Calculated properties

1. bare tetragonal SrTiO3(001), TiO2-ended, ordered monolayer of the phosphonic acid C8H19O3P (R-PO(OH)2 → RPO3H* + H*, R = octyl, H* on a surface anion): BEEF-vdW on rev-vdW-DF2 geometries (remark: this kind of calculation missed its lab check; at one density or more, a proton has passed between the heads, so the equation gives their average form) molecular areal density of lowest energy per molecule (candidates 2.2, 3.3 and 4.95) 3.30 molecules/nm²
2. near-interface oxygen vacancy in the Al2O3/As-terminated In0.5Ga0.5As(001) stack, 1.3 Å into the amorphous Al2O3 from interface 2, the lower As-terminated (001) face of In0.5Ga0.5As against Al2O3, at a site bonded to 3 Al: hybrid DFT (HSE06) (remark: one site in one model; one charge is only metastable; includes a wider rearrangement of the stack; not converged with the cell's size; this method missed its lab check) defect transition level (+1/0) above EV of In0.5Ga0.5As -0.45 eV, E_CBM(In0.5Ga0.5As) − ε(+1/0) 0.97 eV, ε(+1/0) − E_VBM, a-Al2O3 3.18 eV, trap level (+1/0) below EC of a-Al2O3 2.26 eV
3. oxygen vacancy near the a-HfO2/a-In2O3 interface, interface 1, depth 1.0 Å into a-HfO2, CN(Hf) = 3, CN(In) = 1, Fermi energy at the a-In2O3 VBM, molecular O2 as reference: hybrid DFT (HSE06) (remark: one site in one model; not converged with the cell's size; a lower structure may be missing; not checked against measurements) E^f (q = +2) -1.11 eV
4. antipolar o-HfO2 (Pbca) with 12.5% Gd cation substitution compensated by 3.12% vacancies on the O sublattice, epitaxial constraint: polar phase (001), biaxial strain 0%, orientation of lowest energy for this phase, 1 SQS, Hf28Gd4O62: r2SCAN+rVV10 (remark: not checked against measurements) smallest pseudocubic lattice constant 5.065 Å, intermediate edge length of the pseudocubic cell 5.112 Å, longest pseudocubic lattice parameter 5.256 Å